Calculated properties

Calculations on Os at the Ga position in monoclinic Ga2O3 (charge +1, spin 1, on the Ga site with 6 O at a mean 2.00 Å, about Cs symmetry, nucleus: Os with 6 O at 1.96 to 2.06 Å, part of the defect and with the most spin) with DD-PBE0 on HSE06 geometries yield a net spin on the atom (in its Voronoi cell) of 1.509 electrons.
Calculations on O on C's site with added H near the interface of SiO2 on 4H-SiC(11-20) (2.5 Å into the 4H-SiC from interface 1) with DFT-HSE06 (remark: one site in one model) yield a net spin moment (charge state -1) of 0.00 μB.
With PBE0-D3(BJ)//ωB97X-D3(BJ), we obtain for the gas-phase dissociative electron attachment e⁻ + PdCl2(tmeda) → PdCl(tmeda)⁻ (rearranged) + Cl (tmeda: tetramethylethylenediamine) (remark: not checked against measurements) a thermochemical threshold energy at 0 K of 2.45 eV.
With DFT-PBEsol, we obtain for migration of the Ag interstitial in zinc blende GaAs (path: the lowest for long-range travel, charge +1) (remark: a rival form or path lies close; the same calculation in r2SCAN missed its lab check) a migration volume (positive if pressure raises the barrier) of 4.0 Å³, a slope of the migration barrier with tensile biaxial strain in the (001) plane of -19 meV/%, a slope of the migration barrier with tensile strain under uniaxial stress along [110] (minimum over orientations) of -21 meV/% and a slope of the migration barrier with tensile strain under uniaxial stress along [110] (maximum over orientations) of 3 meV/%.
With DFT-r2SCAN, we obtain for a vacancy on the Si sublattice adjacent to C on the Si site in 4H-SiC [P63mc] (hk configuration on Si sites, total magnetic moment 3 μ_B for q = -1 and 2 μ_B for q = -2) (remark: the spin is unsure; such values missed their lab check) an emission width at 0 K (hole capture at charge -2) of 0.35 eV.
Calculations on a C atom (in C8H21N2Sn; bonded to 3 H and C; one of 3 alike) of the adsorbed product of the step O-H* + Sn(tBu)(NMe2)3 → O-Sn(tBu)(NMe2)2* + HNMe2 on hydroxyl-covered wurtzite-type ZnO(0001) bearing 5.6 bridge-bonded OH groups per square nanometer (adsorbate coverage of 0.92 per nm²) with r2SCAN ΔSCF on r2SCAN+rVV10 geometries (remark: not checked against measurements; the slab has an unscreened polarization field; the product may have lower forms) yield a core-level C 1s binding-energy shift (relative to C bonded to 3 H and C in gaseous Sn(tBu)(NMe2)3) of -1.96 eV, an initial-state part of the C 1s shift (relative to C bonded to 3 H and C in gaseous Sn(tBu)(NMe2)3) of -1.08 eV and a final-state (screening) part of the C 1s shift (relative to C bonded to 3 H and C in gaseous Sn(tBu)(NMe2)3) of -0.88 eV.
Calculations on the reaction BH2* → BH* + H* (decomposition of an adsorbed fragment; the group's H moves to a surface Ge atom that is two bonds from its site, and its B atom bonds to a surface Ge atom that is bonded to its site) at the two atoms of one dimer (Ge-BH2 and Ge-H) on otherwise clean Ge(001)-2×1 at ε∥ = −3.0% (2.41 nm² surface cell) with r2SCAN+rVV10 (remark: not checked against measurements; the surface rearranged as it relaxed) yield a reaction energy (to the product, at the best site found) of -0.30 eV.
Calculations on an O atom (neighbours Ga at 2.04 Å (which has 5 O), In at 2.14 Å (5 O), Zn at 2.18 Å (4 O), In at 2.29 Å (6 O); 2.96 Å from the defect) at an O vacancy (charge +2; the missing O was bonded to 4 In; nearest metals In at 2.2 Å, In at 2.6 Å, In at 2.7 Å, In at 3.1 Å and In at 3.6 Å) in a-In–Ga–Zn–O with cation ratio In:Ga:Zn = 3:1:1 with r2SCAN with a full core hole (remark: such values missed their lab check; a learned potential made the glass) yield a shift of the onset of the O K-edge absorption (relative to the same atom without the defect) of -0.12 eV and a shift of the centroid of the O K-edge absorption (relative to the same atom without the defect) of -0.33 eV.
Calculations on an ordered monolayer of the amine C6H7N (R-NH2 → RNH2*, R = phenyl) on clean tantalum (110) surface with rev-vdW-DF2 (remark: this kind of calculation missed its lab check; at one density or more, not every molecule is bonded to the surface; at one density or more, a ring has leant over, and binds through its carbons) yield a packing density with the lowest energy per molecule (out of 3.72, 4.35 and 5.21) of 3.72 molecules/nm².
With collision-limit rate theory on PW6B95-D3(BJ)//ωB97X-D3(BJ), we obtain for the gas-phase reaction Ti(NH2)2F2 + NH3 → Ti(NH2)3F + HF (remark: the same calculation in ωB97M-V missed its lab check on rates; no saddle was found, and the real rate may be far lower) a log10 of an upper bound on the rate constant in cm³ molecule⁻¹ s⁻¹ (100 °C, high-pressure limit) of -24.6, a log10 of an upper bound on the rate constant in cm³ molecule⁻¹ s⁻¹ (200 °C, high-pressure limit) of -21.3, a log10 of an upper bound on the rate constant in cm³ molecule⁻¹ s⁻¹ (300 °C, high-pressure limit) of -19.2 and a log10 of an upper bound on the rate constant in cm³ molecule⁻¹ s⁻¹ (400 °C, high-pressure limit) of -17.7.
Calculations on Si2Cl6 on Si-precovered (16.1 nm⁻²), Si-terminated CoSi2(111) (surface cell area 1.12 nm²) with r2SCAN+rVV10//rev-vdW-DF2 (remark: the same calculation in rev-vdW-DF2 missed its lab check on clean surfaces) yield an adsorption energy (negative if bound) of -0.49 eV and a change in adsorption energy from the clean surface (positive if weaker) of 0.02 eV.
With rev-vdW-DF2, we obtain for the reaction Co(CH3CH(CH3)NCHCNCH(CH3)CH3)* → Co* + CH3CH(CH3)NCHCNCH(CH3)CH3* on Co/Si-terminated CoSi(100) precovered with 12.8 Si per nm² (surface cell area 1.56 nm²) (remark: this method missed its lab check on clean surfaces' barriers; the surface itself rearranges; the path may rise further; only an estimate, as no saddle converged) an activation barrier from the adsorbed reactant of 1.09 eV.